Calculated properties

| Crystal | Space group | Case | Theory | Remark | CBM effective mass [m_e] | experiment |
|---|---|---|---|---|---|---|
| Be4FeSi (beryllium iron silicide) | F-43m | - | AM05 | doubtful | 0.86 | - |
| BaZn2As2 (barium zinc arsenide) | P-3m1 | -1% biaxial strain in the (0001) plane | PBEsol | doubtful: the gap is so narrow that the bands may be inverted | 0.10 | - |
| Sr3NiO4 (strontium nickel oxide) | Pm-3m | on the lattice of Sr3PbO4 | HSE06 | - | 0.26 | - |
| C1 S8 Si3 | C2 | - | HSE06 | - | 0.94 | - |
| B2 Ge1 Mg1 O6 | R-3 | +4.5% shear strain between [1-100] and [0001] | r²SCAN | - | 1.06 | - |
| WO3 (tungsten oxide) | P-42_1m | +1% biaxial strain in the (110) plane | PBEsol | doubtful | 0.32 | unstrained WO3 (P21/c): electron mass = 0.9 m_e (298 K, approximate value) |
| Cd4Te3Se | P-43m | -0.8% biaxial strain in the (001) plane | r²SCAN | - | 0.09 | - |
| F6 N1 O2 Sb1 | Cmmm | - | r²SCAN | doubtful | 7.16 | - |
| Al2TeO6 | P-31m | - | PBEsol | - | 0.31 | - |
| paraelectric LiTaO3 | - | - | vdW-DF | doubtful | 0.63 | - |
| C12H8O4S4 | C222_1 | - | BLYP+D3 | - | 1.85 | - |
| Mg3CdZn3O7 (magnesium cadmium zinc oxide) | R3m | +2.4% biaxial strain in the (0001) plane, other dimensions held | PBEsol | - | 0.19 | - |
| Ag2 Ge1 S3 | Cc | - | SOGGA | doubtful: the gap is so narrow that the bands may be inverted | 0.08 | - |
| F6 Hg1 P6 Zn2 | C2/m | - | vdW-DF-C09 | - | 0.23 | - |
| C8H6Cl4 | P-1 | - | EV93 | doubtful | 2.96 | - |
| C2 Li2 N2 O1 S1 | Pm | - | HSE06+D3(BJ) | - | 1.54 | - |